formula, symmetry, case, theory, strain energy [meV per atom], σ_uniaxial (tensile > 0) [GPa]
monoclinic barium bismuth oxide, C2/m, +4.5% uniaxial strain along [001], DFT (PBEsol), 15.34, 6.861